First-principles data

hybrid DFT (HSE06) gives Ag2HgGeS4 in I-42m an atomic volume of 23 Å³ per atom.
DFT (PBEsol) gives Li2CaTiO4 in I-42m a compression modulus of 84 GPa.
DFT (PBEsol) predicts that Al4PAs2Sb in I-42m (remark: doubtful) has an average high-frequency dielectric constant of 10.08, a mean κ_lat (T = 300 K) of 30.97 W/m-K, a κL (⊥ c, 300 K) of 31.93 W/m-K, a lattice thermal conductivity κL along c at 300 K of 29.07 W/m-K, an average lattice thermal conductivity of the isotopically pure crystal at 300 K of 31.39 W/m-K and a directionally averaged long-wavelength refractive index of 3.175.
DFT (r2SCAN) gives HgSnS in P3m1 an atomic volume of 27 Å³ per atom.
TM gives Pb4SSe2Te in R3m a theoretical direct band gap of 0.570 eV.
DFT (r2SCAN) gives B3GaN4 in P3m1 a theoretical band gap Eg of 3.6 eV.
DFT (PBEsol) predicts that Ti5WC3 in P3m1 has a compression modulus of 168 GPa.
r2SCAN+D3(BJ) gives BaCaAg4S4 in C2/m (remark: doubtful: it includes the strain energy of another functional's geometry) a formation energy per atom of -1.1 eV per atom.
vdW-DF predicts that KCuSe in P-6m2 has a theoretical band gap Eg of 0.3 eV.
hybrid DFT (HSE06) gives indium monophosphide (InP) (sheared by +3.6% between the [001] and [110] axes) a theoretical direct band gap of 1.231 eV, a strain-induced change in total energy of 4.887 meV atom⁻¹ and a shear stress component of 1.692 GPa. Experiment gives unstrained InP (cubic (-43m), F-43m) a band gap of 1.35 eV.
WC predicts that LaHTeS in Pm has a hole effective mass mh* harmonically averaged over directions of 0.596 mₑ.
HSE03 predicts that alpha-oxygen in C2/m has a maximum site-projected spin moment of 0.670 μ_B.
MS1 gives MgSc3Pt2 in P4/mmm an atomic volume of 19 Å³ per atom.
WC+SOC predicts that Ca2PtSe in P4/mmm (lattice parameters set to Ba2PtSe values) has a theoretical band gap Eg of 0.4 eV.
DFT (LDA) predicts that Li2TeI6 in P-31m has a formation energy per atom of -1.0 eV per atom.
SOGGA gives CaZrIr2 in P4/mmm (-4.5% biaxial (001) strain at constant perpendicular cell length) a density of states within about 0.2 eV of the Fermi energy of 0.326 states/eV per atom, a strain-induced change in total energy of 84.30 meV atom⁻¹ and a ⟨σ∥⟩ (tension positive) of -17.69 GPa.
DFT (r2SCAN) gives Sn4SSeTe2 in R3m (+3.6% (11-20) biaxial strain) a cell length a of 4.430 Å, a length of lattice vector c of 45.11 Å, a mass per unit volume of 5.626 g/cm3 and an ε⊥ (normal to the (11-20) plane) of -2.009 %.
revPBE0 gives Cu2GaBS4 in I-4 a theoretical band gap Eg of 3.8 eV.
hybrid DFT (HSE06) gives HgZnTe2 in I-42d (external pressure of 3 GPa) an atomic volume of 30 Å³ per atom.
hybrid DFT (HSE06) gives HfNbTi2N2 in Pm a density of states within about 0.2 eV of the Fermi energy of 0.336 states/eV per atom.
AM05 predicts that HfAuAg in I4mm has an atomic volume of 18 Å³ per atom.
DFT (PBEsol) predicts that Mg4PdCu in I422 has an atomic volume of 18 Å³ per atom.
HISS+SOC gives PbHg2ZnTe4 in P-4m2 a theoretical band gap Eg of 0.7 eV.
SevenNet-0 (machine-learned potential) predicts that EuPtAgGe2 in I-4m2 (remark: not the ground state) has a formation energy per atom of -0.6 eV per atom.
DFT (LDA) gives NiCo3Si4 in R3 (remark: doubtful: it includes the strain energy of another functional's geometry) a formation energy per atom of -0.7 eV per atom.
hybrid DFT (HSE06) predicts that TlSe-type InGaSe2 has a formation energy per atom of -0.6 eV per atom.
DFT (PBEsol) gives Al3BP4 in Pmm2 (remark: doubtful) an average high-frequency dielectric constant of 9.354 and a directionally averaged long-wavelength refractive index of 3.058.
optPBE-vdW gives ilmenite-type ZnMnO3 a net magnetization of 0.6 μ_B/atom.
PET-OMat-S (machine-learned potential) gives La3AlS in Pm-3m (lattice parameters set to La3ScS values) (remark: without LO-TO splitting) a highest optical phonon frequency at Γ of 333 1/cm.
rVV10 gives GaSbSeTe2 in C2/m (remark: without LO-TO splitting) a highest optical phonon frequency at Γ of 231 1/cm.
AM05 gives NiSnGe in F-43m a mixing enthalpy with respect to Fm-3m NiSn2 and Fm-3m NiGe2 of 30.92 meV atom⁻¹.
DFT (r2SCAN) predicts that SiGe13 in I-4m2 has an atomic volume of 23 Å³ per atom.